Calculated properties

formula & case & functional & remark & E_ads − E_ads(clean surface), positive if weaker [eV] \\
\hline
SiH3SiHSiH3 adsorbed on Ni/Si-terminated NiSi(111) precovered with 1.9 acac per nm² & 1.54 nm² cell, acac: acetylacetonate & rev-vdW-DF2 & this method missed its lab check on clean surfaces; the clean surface's cell may differ in width & 0.21 \\
SiH3SiH2 adsorbed on Si-terminated tetragonal MoSi2(112) precovered with 2.4 (CH3)3CN per nm² & 1.65 nm² cell & rev-vdW-DF2 & this method missed its lab check on clean surfaces; the clean surface's cell may differ in width & 0.49 \\
CH2(ads) on Ru(0001) (1.9 CH3C5H4/nm² preadsorbed) & periodic surface cell of 1.59 square nanometres & r2SCAN+rVV10//rev-vdW-DF2 & the same calculation in rev-vdW-DF2 missed its lab check on clean surfaces; the clean surface's cell may differ in width & 0.12 \\
Al(ads) on Rh(211) predosed with Al to 5.6 atoms per nm² & periodic surface cell of 1.78 square nanometres & rev-vdW-DF2 & this method missed its lab check on clean surfaces; the clean surface's cell may differ in width & 0.74 \\
Ni(CH2CHCH2)2 adsorbed on Ni-terminated δ-Ni2Si(100) (axes b < a < c) precovered with 7.6 H per nm² & 1.05 nm² cell & rev-vdW-DF2 & this method missed its lab check on clean surfaces; it binds differently on the clean surface & 0.67 \\
Ir(CH2CHCH2)(CO)3 on O/Ir(111) at an O precoverage of 7.4 atoms/nm² & periodic surface cell of 1.61 square nanometres & optB88-vdW//rev-vdW-DF2 & the same calculation in rev-vdW-DF2 missed its lab check on clean surfaces; a ligand is bound by another atom than usual; an adsorbed state may be short-lived; a bond is so stretched that an adsorbate may be little more than its pieces; it may split as it lands & 1.34 \\
MoHCp(CO)3 adsorbed on Mo(110) precovered with 11.4 H per nm² & periodic surface cell of 1.75 square nanometres & RPBE//rev-vdW-DF2 & the same calculation in rev-vdW-DF2 missed its lab check on clean surfaces; it may split as it lands; an adsorbed state may be short-lived & 1.18 \\
SiHCl3 adsorbed on Si-terminated Mo3Si(110) precovered with 8.9 Cl per nm² & 1.35 nm² cell & optB88-vdW//rev-vdW-DF2 & the same calculation in rev-vdW-DF2 missed its lab check on clean surfaces; it binds differently on the clean surface & 0.18 \\
TiI4 adsorbed on Al-terminated Al3Ti(110) precovered with 6.4 I per nm² & 1.4 nm² cell & RPBE//rev-vdW-DF2 & the same calculation in rev-vdW-DF2 missed its lab check on clean surfaces; the layer has a lower arrangement that the search missed; it binds differently on the clean surface & 1.35 \\
SiCl4 adsorbed on Si-terminated PtSi(011) (axes b < a < c) with 10.1 Pt per nm² adsorbed beforehand & periodic surface cell of 1.58 square nanometres & rev-vdW-DF2 & this method missed its lab check on clean surfaces; it binds differently on the clean surface & -0.22 \\
AlCl3 on NiAl(110) (Al/Ni termination) precovered by N,N′-dimethylacetamidinate at 3.0 per nm² & 1.64 nm² cell, Me-amd: N,N'-dimethylacetamidinate & RPBE//rev-vdW-DF2 & the same calculation in rev-vdW-DF2 missed its lab check on clean surfaces; the clean surface's cell may differ in width & 2.77 \\
Co(iPr-amd)2 adsorbed on Si-terminated CoSi2(111) precovered with 0.7 iPr-amd per nm² & 1.49 nm² cell, iPr-amd: N,N'-diisopropylacetamidinate & rev-vdW-DF2 & this method missed its lab check on clean surfaces; it binds differently on the clean surface & 1.11 \\
Ti(N(CH3)2)4 adsorbed on Si-terminated C54-TiSi2(111) precovered with 7.7 CH3 per nm² & periodic surface cell of 1.82 square nanometres & RPBE//rev-vdW-DF2 & the same calculation in rev-vdW-DF2 missed its lab check on clean surfaces; the surface itself rearranges; the clean surface was searched harder than the layer; it binds differently on the clean surface & 0.06 \\
Co(CO)3(NO) on Al/Co-terminated CoAl(110) with 4.4 preadsorbed CO per nm² & periodic surface cell of 0.91 square nanometres & rev-vdW-DF2 & this method missed its lab check on clean surfaces; an adsorbed state may be short-lived & 0.23 \\
Si2H6 on CoSi(100) (Co/Si termination) precovered by N,N′-dimethylacetamidinate at 3.2 per nm² & 1.56 nm² cell, Me-amd: N,N'-dimethylacetamidinate & r2SCAN+rVV10//rev-vdW-DF2 & the same calculation in rev-vdW-DF2 missed its lab check on clean surfaces; it may split as it lands; an adsorbed state may be short-lived; the layer has a lower arrangement that the search missed; the slab's lower magnetic state isn't used; the clean surface's cell may differ in width & 1.30 \\
Cu(acac)2 adsorbed on Al-terminated θ-CuAl2(001) precovered with 5.5 CH3 per nm² & 1.83 nm² cell, acac: acetylacetonate & optB88-vdW//rev-vdW-DF2 & the same calculation in rev-vdW-DF2 missed its lab check on clean surfaces; a bond is so stretched that an adsorbate may be little more than its pieces; the layer rearranges into a higher form than its reference, and a lower one may exist; an adsorbed state may be short-lived; the surface itself rearranges; it may split as it lands; the clean surface was searched harder than the layer & 1.24 \\